Computed values

amorphous InGaZnO$_4$, O atom (bonded to 2 In, 1 Ga and 1 Zn; 3.49 Å from the defect) at interstitial H (charge -1; as a hydroxyl; nearest metals Ga at 2.5 Å, In at 2.6 Å, Zn at 2.8 Å, Zn at 2.9 Å and In at 3.1 Å) by HSE06 on r2SCAN geometries (remark: such values missed their lab check; a learned potential made the glass; it may ionize in a larger cell; metals trap two of the electrons, and in HSE06 such forms are almost never as stable as charge +1) -> quadrupole coupling C_Q of ¹⁷O -2.17 MHz
amorphous mixed oxide of indium, gallium and zinc in the atomic proportions 1:1:2, O atom (bonded to 2 Ga and 1 Zn; 3.54 Å from the defect) at interstitial H (charge -1; as H on metal; nearest metals Ga at 1.6 Å, Zn at 2.1 Å, Ga at 2.6 Å, Zn at 2.7 Å and Ga at 3.1 Å) by LAK on r2SCAN geometries (remark: such values missed their lab check; a learned potential made the glass; usually not the lowest form at this charge) -> quadrupole coupling C_Q of ¹⁷O 4.33 MHz
amorphous mixed oxide of indium, gallium and zinc in the atomic proportions 4:2:3, O atom (bonded to 2 In and 1 Ga at 1.81 to 2.17 Å), melt-quench model no. 3, without defects by r2SCAN with semicore states (remark: such values missed their lab check; a learned potential made the glass) -> quadrupole coupling C_Q of ¹⁷O 4.98 MHz
amorphous mixed oxide of indium, gallium and zinc in the atomic proportions 10:1:1, O atom (bonded to 4 In; 3.29 Å from the defect) at an O vacancy (charge +2; the missing O was bonded to 4 In; nearest metals In at 2.3 Å, In at 2.4 Å, In at 2.4 Å, In at 2.8 Å and In at 3.4 Å) by HSE06 on r2SCAN geometries (remark: such values missed their lab check; a learned potential made the glass) -> quadrupole coupling C_Q of ¹⁷O 1.47 MHz
amorphous mixed oxide of indium, gallium and zinc in the atomic proportions 2:1:1, O atom (neighbours Ga at 1.86 Å (which has 4 O), In at 2.25 Å (4 O), Zn at 2.25 Å (4 O), In at 2.29 Å (6 O); 2.45 Å from the defect) at an O vacancy (charge 0; the missing O was bonded to 1 In, 1 Ga and 1 Zn; nearest metals Ga at 1.5 Å, In at 1.7 Å, Zn at 2.0 Å, Ga at 3.1 Å and Zn at 3.5 Å) by HSE06 on r2SCAN geometries (remark: such values missed their lab check; a learned potential made the glass) -> quadrupole coupling C_Q of ¹⁷O -2.83 MHz, field-gradient asymmetry η 0.77
amorphous mixed oxide of indium, gallium and zinc in the atomic proportions 5:1:3, O atom (bonded to 1 In, 1 Ga and 2 Zn at 1.86 to 2.35 Å) (the lower in coupling of 2 such), melt-quench model no. 1, without defects by LAK on r2SCAN geometries (remark: such values missed their lab check; a learned potential made the glass) -> quadrupole coupling C_Q of ¹⁷O -1.35 MHz
amorphous Ga-Zn oxide (Ga:Zn = 2:1), O atom (bonded to 2 Ga and 1 Zn; 3.00 Å from the defect) at an O vacancy (charge +2; the missing O was bonded to 2 Ga and 2 Zn; nearest metals Ga at 1.8 Å, Zn at 2.3 Å, Zn at 2.6 Å, Ga at 2.6 Å and Zn at 3.0 Å) by LAK on r2SCAN geometries (remark: such values missed their lab check; a learned potential made the glass; includes a lasting rearrangement of the glass) -> quadrupole coupling C_Q of ¹⁷O 4.88 MHz
amorphous Ga-Zn oxide (Ga:Zn = 1:5), O atom (neighbours Zn at 1.83 Å (which has 4 O), Zn at 1.90 Å (4 O), Zn at 1.90 Å (4 O); 3.15 Å from the defect) at an O vacancy (charge 0; the missing O was bonded to 4 Zn; nearest metals Zn at 1.4 Å, Zn at 1.9 Å, Zn at 1.9 Å, Ga at 3.3 Å and Zn at 3.5 Å) by r2SCAN (remark: such values missed their lab check; a learned potential made the glass) -> quadrupole coupling C_Q of ¹⁷O 4.55 MHz, field-gradient asymmetry η 0.42